First-principles data

We ran r2SCAN meta-GGA on orthorhombic CaYLuO4 (Cmc2_1) and found that its enthalpy of mixing ΔH_mix from the Cmcm end members CaLu2O4 and CaY2O4 is 0.889 meV atom⁻¹.